Formula  System  Method  Remark  Al 2p3/2 binding energy shift relative to the substrate peak [eV]
AlN(0001) slab with three F adatoms per four first-layer Al atoms  surface Al atom (bonded to 3 N; 1.8 Å below the adsorbate-free surface's top heavy atom; one of 2 alike) beside intact adsorbed aniline, coverage 1.00 per nm²  PBEsol ΔSCF on r²SCAN+rVV10 geometries  its lab check passed, but had no case like this; the slab has an unscreened polarization field; the slab's own field lowers the top's lines by roughly 0.55 eV against the substrate's; a bond of the surface opens  0.55